We ran ωB97M(2)//PBE0-D3(BJ) on the gas-phase reaction HfMe4 → HfMe3 + Me (remark: not checked against measurements) and found that its bond dissociation enthalpy (BDE) at 298 K is 342.3 kJ/mol.

When the gas-phase reaction GeMe3Et → GeMe2Et + Me is calculated with ωB97M-V//PBE0-D3(BJ), the bond dissociation enthalpy (BDE) at 298 K is 337.2 kJ/mol, the reaction Gibbs free energy at 298 K and 1 bar is 287 kJ/mol, the reaction Gibbs free energy at 500 K and 1 bar is 253 kJ/mol and the reaction Gibbs free energy at 700 K and 1 bar is 219 kJ/mol.

We ran CCSD(T)//PBE0-D3(BJ) on the gas-phase reaction Mg(iBu)2 → Mg(iBu) + iBu (remark: not checked against measurements) and found that its bond dissociation enthalpy (BDE) at 298 K is 251.4 kJ/mol.

When the gas-phase reaction AlF2Cl → AlF2 + Cl is calculated with ωB97M-V//PBE0-D3(BJ) (remark: not checked against measurements), the bond dissociation enthalpy (BDE) at 298 K is 491.7 kJ/mol, the reaction Gibbs free energy at 298 K and 1 bar is 452 kJ/mol, the reaction Gibbs free energy at 500 K and 1 bar is 426 kJ/mol and the reaction Gibbs free energy at 700 K and 1 bar is 399 kJ/mol.

When the gas-phase reaction Mn(CF3)(CO)5 → Mn(CO)5 + CF3 is calculated with CCSD(T)//PBE0-D3(BJ) (remark: a large T1 diagnostic), the bond dissociation enthalpy (BDE) at 298 K is 258.1 kJ/mol.

We ran CCSD(T)//PBE0-D3(BJ) on the gas-phase reaction SbCl3(NMe3) → SbCl3 + NMe3 (remark: not checked against measurements) and found that its bond dissociation enthalpy (BDE) at 298 K is 61.8 kJ/mol.

When the gas-phase reaction SnH(NMe2)3 → SnH(NMe2)2 + NMe2 is calculated with ωB97M-V//PBE0-D3(BJ) (remark: not checked against measurements), the bond dissociation enthalpy (BDE) at 298 K is 247.6 kJ/mol, the reaction Gibbs free energy at 298 K and 1 bar is 188 kJ/mol, the reaction Gibbs free energy at 500 K and 1 bar is 146 kJ/mol and the reaction Gibbs free energy at 700 K and 1 bar is 104 kJ/mol.

We ran ωB97M(2)//PBE0-D3(BJ) on the gas-phase reaction CdMe → Cd + Me and found that its bond dissociation enthalpy (BDE) at 298 K is 47.7 kJ/mol.

We ran r²SCAN-D4//PBE0-D3(BJ) on the gas-phase reaction Ni(CO)4 → Ni(CO)3 + CO (remark: this method missed its lab check) and found that its bond dissociation enthalpy (BDE) at 298 K is 137.7 kJ/mol.

When the gas-phase reaction AlMe2(SiH3) → AlMe2 + SiH3 is calculated with CCSD(T)//PBE0-D3(BJ) (remark: not checked against measurements), the bond dissociation enthalpy (BDE) at 298 K is 294.6 kJ/mol.

We ran PBE0-D3(BJ) on the gas-phase reaction AlF2 → AlF + F (remark: not checked against measurements) and found that its bond dissociation enthalpy (BDE) at 298 K is 437.4 kJ/mol and its entropy of reaction at 298 K and 1 bar is 108 J/(mol K).

We ran PBE0-D3(BJ) on the gas-phase reaction SiCl(OiPr)3 → SiCl(OiPr)2 + OiPr (remark: not checked against measurements) and found that its bond dissociation enthalpy (BDE) at 298 K is 491.6 kJ/mol and its entropy of reaction at 298 K and 1 bar is 211 J/(mol K).

When the gas-phase reaction GaHCl2 → GaCl2 + H is calculated with r²SCAN-D4//PBE0-D3(BJ) (remark: not checked against measurements), the bond dissociation enthalpy (BDE) at 298 K is 314.1 kJ/mol.

When the gas-phase reaction Ga(NMe2)2(OiPr) → Ga(NMe2)(OiPr) + NMe2 is calculated with ωB97M(2)//PBE0-D3(BJ) (remark: not checked against measurements), the bond dissociation enthalpy (BDE) at 298 K is 307.7 kJ/mol.

When the gas-phase reaction RuCp2 → RuCp + Cp is calculated with ωB97M(2)//PBE0-D3(BJ) (remark: not checked against measurements; far from the other functionals), the bond dissociation enthalpy (BDE) at 298 K is 631.3 kJ/mol.

When the gas-phase reaction BH3(NMe3) → BH3 + NMe3 is calculated with CCSD(T)//PBE0-D3(BJ), the bond dissociation enthalpy (BDE) at 298 K is 156.0 kJ/mol.